We ran PBEsol+DMFT on AlLiMoOs [F-43m, no. 216] and found that its largest local d moment surviving at long times in the paramagnet is 0.027 μB, its largest instantaneous d-shell moment m_inst is 1.745 μB and its m*/m_band is 1.059.
When AgFe2S3 [Cmce, no. 64] is calculated with SevenNet-0 (machine-learned potential), the formation energy per atom is -0.30 eV per atom.